Calculated properties

| formula | symmetry | case | functional | remark | result |
|---|---|---|---|---|---|
| cleavage by aqueous H3PO4 of the Ti–N bond in a Ti(OH)3-NHTi(OH)3 cluster modeling the oxidized surface of titanium nitride | - | 3 additional explicit water molecules, 1 M etchant, pathway in which the metal first binds the incoming group | PBE0-D3(BJ)/SMD//B3LYP-D4 | this method missed its lab check; the change with temperature is unreliable; rough, as its top isn't a saddle; the metal has fewer neighbors than in many solids, so may react far more easily than its film; the metal may hold too few waters; ωB97M-V's barriers on metals are below measured ones; forms with a further bridge, which can be much lower, were left out | base-10 logarithm of the per-bond Eyring rate in s⁻¹ at 80 °C and an etchant concentration of 1 mol L⁻¹ 6.3; base-10 logarithm of the per-bond Eyring rate in s⁻¹ at 160 °C and an etchant concentration of 1 mol L⁻¹ 7.6 |
| amorphous In-Zn-O with In:Zn = 5:1 | - | In atom (bonded to 5 O; 2.47 Å from the defect) at interstitial H (charge +1; as a hydroxyl; nearest metals In at 2.5 Å, In at 2.6 Å, In at 2.7 Å, In at 2.8 Å and In at 3.2 Å) | LAK on r²SCAN geometries | such values missed their lab check, which had only other elements; a learned potential made the glass | ¹¹⁵In NMR quadrupolar coupling parameter C_Q 292 MHz |
| silanol-terminated SiO2(101) in the α-cristobalite structure, αOH = 4.9 OH/nm² (single silanols only) | - | reaction O-SiMe2(OMe)* + O3 → O-SiMe(OMe)(OOOMe)* (oxidant's insertion; following O-H* + SiMe2(OMe)2 → O-SiMe2(OMe)* + MeOH; the grafted Si is bonded to one O of the surface), 1.63 nm² surface cell | rev-vdW-DF2//r²SCAN+rVV10 | not checked against measurements; a lower path may exist; one determinant describes ozone poorly | activation barrier from the adsorbed state 1.02 eV; saddle-point energy relative to the separated reactants 0.75 eV; activation energy of the reverse reaction 3.48 eV; overall energy barrier (largest rise from any state to a later one) 1.02 eV |
| a Ge vacancy near the interface of GeO2 on Ge(001) | - | 8.4 Å into the Ge from interface 2, at a site bonded to 4 Ge, Fermi level at the VBM of Ge, against Ge | hybrid DFT (HSE06) | one site in one model; not checked against measurements | defect formation energy E_f for q = 0 3.15 eV; defect formation energy E_f for q = -4 4.89 eV |
| monoclinic hafnia | - | Ba(Hf)–F(O) complex, O site with 3 Hf ligands, mean bond length 2.08 Å, net spin moment 1 μB when the charge is +2 and 0 μB when it is +1 | HISS + one-dimensional multiphonon theory with HSE06 coupling | the host also self-traps holes; such values missed their lab check badly, and real capture can be far faster | hole trapping cross-section at 300 K, direct multiphonon mechanism, trap charge +1 before capture 9.5e-17 cm² |
| amorphous Ga-Zn oxide (Ga:Zn = 1:5) | - | O atom (neighbours Ga at 1.84 Å (which has 4 O), Zn at 1.91 Å (3 O), Zn at 1.99 Å (4 O); 3.03 Å from the defect) at an O vacancy (charge +2; the missing O was bonded to 1 Ga and 3 Zn; nearest metals Zn at 2.3 Å, Zn at 2.4 Å, Zn at 2.5 Å, Ga at 3.1 Å and Zn at 3.4 Å) | DFT (r2SCAN) | not checked against measurements; a learned potential made the glass; includes a lasting rearrangement of the glass; without the cell's charged background, about 0.2 eV higher per unit of positive charge; with the core hole its sign may differ | initial-state O 1s core-level shift (CLS) from the mean O binding energy in the defect-free film 0.53 eV; initial-state oxygen 1s core-electron binding energy minus that of the same atom without the defect 0.85 eV |
| ceria (cerium dioxide) | Fm-3m, no. 225 | B(Ce) defect | r²SCAN with HSE06 band edges | r2SCAN misplaces the host's 4f levels; the host's gap may be too narrow; the carriers probably lie mostly on the host's atoms; this method missed its lab check | (3+/+) level relative to the valence band maximum 1.43 eV; (3+/+) level's depth below the conduction band minimum 2.20 eV; (+/-) level relative to the valence band maximum 1.47 eV; (+/-) level's depth below the conduction band minimum 2.16 eV |
| diamond cubic Si | Fd-3m | Ga on Si's site next to Te on Si's site, charge 0, spin 1/2, about C3v symmetry, nucleus: Si with 4 Si at 2.36 Å, 4.48 Å from the atom with the most spin, mean of 3 alike, the lower in isotropic coupling's size of 2 such | r²SCAN on HSE06 geometries | the cell is far too small for this state; sensitive to the k-mesh; the isotropic part lacks core polarization | ²⁹Si isotropic hf coupling (Axx + Ayy + Azz)/3 -13.1 MHz; anisotropic ²⁹Si hyperfine constant b (A∥ = a + 2b) -0.17 MHz |
| O vacancy decorated with 2 H atoms near the amorphous HfO2/amorphous SiO2 interface | - | 5.5 Å from interface 1 on the amorphous SiO2 side | DFT (r2SCAN) | one site in one model; this method missed its lab check | Si–H bond length in charge state 0 1.452 Å; harmonic-approximation Si-H stretch wavenumber ν̃ at q = 0 2410 cm-1; anharmonic Si–H stretching frequency, charge state 0 2352 cm-1; harmonic vibrational frequency of the Si-D stretch, charge 0 1734 cm-1; ν_anh(Si-D), charge 0 1704 cm-1 |
| HfZrO4 | Pc | Al on Hf's site next to W on Hf's site, polar orthorhombic phase, Hf and Zr in alternate (001) planes, charge -2, spin 3/2, about C1 symmetry, nucleus: Zr with 7 O at 2.04 to 2.24 Å, 3.39 Å from the atom with the most spin | DD-PBE0 on HSE06 geometries | hardly checked against measurements for such a metal; the isotropic part is numerically unsure by about 3 MHz; the isotropic part lacks core polarization | a_iso(⁹¹Zr) -6.28 MHz |
| cyclo-C(CH3)(O)CHCHCHCH adsorbed on Rh(100) | - | - | rev-vdW-DF2 | this method missed its lab check | formation energy relative to CH4(g), H2O(g) and H2(g) 4.55 eV |
| substitutional Ag on Al sites at the Σ3 (111)[1-10] STGB in CsCl-structured NiAl | - | boundary loaded with 1.76 solute atoms per nm² | LAK + Landauer transport | the same calculation in r2SCAN missed its lab check on pure metals' clean boundaries; may not be converged | segregation-induced change in GB specific resistance 0.096 fΩ m²; ASR (area-specific resistance) 0.814 fΩ m²; mean reflection coefficient for electrons 46.7 %; area-normalized Landauer conductance 0.5742 ×10¹⁵ S/m² |
| monoclinic zirconium dioxide | P21/c, no. 14 | Ge(Zr)–Nb(Zr) complex, charge -2, spin 1/2, about C1 symmetry, nucleus: O with 1 Nb at 2.02 Å and 2 Zr at 2.11 to 2.16 Å, 2.02 Å from the atom with the most spin | PBEsol on HSE06 geometries | - | ¹⁷O isotropic hyperfine coupling constant 3.83 MHz; axial component of the ¹⁷O hyperfine tensor, (A∥ − A_iso)/2 -3.38 MHz; Voronoi atomic spin population ρ 0.033 electrons |
| clean Ru(0001) | - | band of the rock of CH3 bonded to C (the 3rd highest in wavenumber of 4 such; 2 modes per cell) at the reacting site after the step AlMe2(OiPr) → AlMe(OiPr)* + Me*, cell area 1.0 nm² | rev-vdW-DF2 | such values missed their lab check in r2SCAN+rVV10; the product may have lower forms | harmonic band position averaged over modes with intensities as weights 886 cm-1 |
| θ-CuAl2 (112)[1-10] STGB containing Mg substituted for Cu | - | boundary loaded with 1.21 solute atoms per nm² | LAK + Landauer transport | the same calculation in r2SCAN missed its lab check on pure metals' clean boundaries; may include another fault beside the boundary; a lower structure may exist; may not be converged | segregation-induced change in GB specific resistance 0.005 fΩ m²; ASR (area-specific resistance) 0.618 fΩ m²; mean reflection coefficient for electrons 37.6 %; area-normalized Landauer conductance 0.6082 ×10¹⁵ S/m² |
| amorphous In-Ga-Zn-O (In:Ga:Zn = 3:2:1) | - | Ga atom (bonded to 5 O; 3.19 Å from the defect) at interstitial H (charge -1; as a hydroxyl; nearest metals Ga at 2.4 Å, In at 2.8 Å, In at 3.0 Å, In at 3.2 Å and Ga at 3.2 Å) | HSE06 on r²SCAN geometries | such values missed their lab check; a learned potential made the glass; it may ionize in a larger cell; metals trap two of the electrons, and in HSE06 such forms are almost never as stable as charge +1; includes a lasting rearrangement of the glass; the sign means little, as η is near 1 | nuclear quadrupole coupling constant C_Q of ⁷¹Ga -24.3 MHz |